DFT results

We ran rVV10 on monoclinic PoSe2 (space group C2/m, No. 12) and found that its highest zone-center phonon frequency of the computed cell is 159.5 1/cm.
We ran PET-MAD-S 1.6 (machine-learned potential) on hexagonal HfMoN2 (space group P-6m2, No. 187) and found that its highest zone-center phonon frequency of the computed cell is 520.6 1/cm.
We ran EAM (force field) on orthorhombic TiNiPd2 (space group F222, No. 22) and found that its highest zone-center phonon frequency of the computed cell is 275.0 1/cm and its E_mix (ref. TiPd3 and TiNi3, both I4/mmm) is 31.21 meV per atom.
We ran EAM (force field) on tetragonal Ti4MoPt (space group P4/mmm, No. 123) and found that its highest zone-center phonon frequency of the computed cell is 289.3 1/cm.
We ran PET-OMAD-S (machine-learned potential) on tetragonal Ca2La2Ir (space group P4/mmm, No. 123) and found that its highest zone-center phonon frequency of the computed cell is 214.7 1/cm.
When orthorhombic Pd6In3Hf2Ga (space group Cmmm, No. 65) is calculated with SevenNet-0 (machine-learned potential), the highest zone-center phonon frequency of the computed cell is 167.4 1/cm and the E_mix (ref. Pd2InHf and Pd2InGa, both P4/mmm) is -6.407 meV per atom.
When Fe2IrAu (space group C2/m) is calculated with PET-OMat-S (machine-learned potential), the highest zone-center phonon frequency of the computed cell is 228.8 1/cm.
When cubic Fr2RbBiH6 (space group Fm-3m, No. 225) is calculated with HSE12, the highest zone-center phonon frequency of the computed cell is 1228 1/cm, the Poisson's ratio (Voigt–Reuss–Hill average) is 0.263, the longitudinal sound speed in the polycrystalline material is 2.267 km s⁻¹, the S-wave velocity of the polycrystalline material is 1.287 km s⁻¹ and the Debye temperature Θ_D from the average sound velocity is 146.1 K.
We ran r²SCAN on CuAgIn2Se4 (space group I-4) and found that its highest zone-center phonon frequency of the computed cell is 211.0 1/cm and its E_mix (ref. CuInSe2 and AgInSe2, both I-42d) is 4.846 meV per atom.
When monoclinic Mg2Sc2MoWO8 (space group C2/m, No. 12) is calculated with GGA-PBEsol (remark: not the ground state; doubtful: the cells may be in different spin or electronic states, so their differences needn't come from the stated change), the highest zone-center phonon frequency of the computed cell is 662.4 1/cm.
When B4As3P (space group Cm) is calculated with GFN1-xTB (tight binding), the highest zone-center phonon frequency of the computed cell is 728.9 1/cm and the E_mix (ref. BAs and BP, both P63mc) is 4.257 meV per atom.
When orthorhombic NiCu2 (space group Cmcm, No. 63) (using the TiCu2 cell parameters) is calculated with r²SCAN, the highest zone-center phonon frequency of the computed cell is 171.0 1/cm.
We ran PET-OMat-S (machine-learned potential) on rhombohedral KAg4NBr2 (space group R-3m, No. 166) and found that its highest zone-center phonon frequency of the computed cell is 442.6 1/cm.
We ran HSE06+D3 on BeZnI3Br (space group P1) and found that its highest zone-center phonon frequency of the computed cell is 475.6 1/cm and its E_mix (ref. BeZnI4 and BeZnBr4, both I222) is 2.751 meV per atom.
When cubic Al3GaN4 (space group P-43m, No. 215) is calculated with r²SCAN, the highest zone-center phonon frequency of the computed cell is 725.8 1/cm and the E_mix (ref. AlN and GaN, both F-43m) is 0.169 meV per atom.
When tetragonal MgCdSe2 (space group I-42d, No. 122) is calculated with BEEF-vdW, the highest zone-center phonon frequency of the computed cell is 267.7 1/cm.
When monoclinic Rb5TlC2O6F2 (space group Pm, No. 6) is calculated with HSE, the highest zone-center phonon frequency of the computed cell is 1482 1/cm.
When rhombohedral Cs4ZnAsP (space group R3m, No. 160) is calculated with HSE, the highest zone-center phonon frequency of the computed cell is 383.4 1/cm and the E_mix (ref. Cs4ZnAs2 and Cs4ZnP2, both R-3m) is 0.733 meV per atom.
When Sr2TlGa3P4 (space group Cm) is calculated with r²SCAN, the highest zone-center phonon frequency of the computed cell is 326.0 1/cm and the E_mix (ref. SrGa2P2 and SrTl2P2, both R-3m) is 14.54 meV per atom.
When rhombohedral Pd3Al (space group R-3m, No. 166) is calculated with PET-OMAD-S (machine-learned potential), the highest zone-center phonon frequency of the computed cell is 241.6 1/cm.
When monoclinic W2Se3Te (space group Cm, No. 8) is calculated with r²SCAN+D3(BJ), the highest zone-center phonon frequency of the computed cell is 294.9 1/cm.
When Cd6Se5S (space group P31m) is calculated with GGA-PBEsol, the highest zone-center phonon frequency of the computed cell is 264.7 1/cm and the E_mix (ref. CdS and CdSe, both P63mc) is 1.689 meV per atom.
We ran PET-OMat-S (machine-learned potential) on tetragonal NbZnPt2 (space group P4/mmm, No. 123) and found that its highest zone-center phonon frequency of the computed cell is 233.1 1/cm and its E_mix (ref. NbPt and ZnPt, both P4/mmm) is 244.5 meV per atom.
We ran DFT-LDA on monoclinic Cu2CdSiSTe2Se (space group Cm, No. 8) and found that its highest zone-center phonon frequency of the computed cell is 436.3 1/cm and its E_mix (ref. Cu2CdSiSTe3 and Cu2CdSiSSe3, both Cm) is 18.41 meV per atom.